A (010) slab of In₂AlN₂P [Imm2] (7.5 Å film) was studied in DFT (PBEsol), where its workfunction equals 4.12 eV.